{"formula": "Pd₆Zn₅", "sg": "I4/mmm, #139", "xc": "r2SCAN", "volume [A^3/atom]": 14}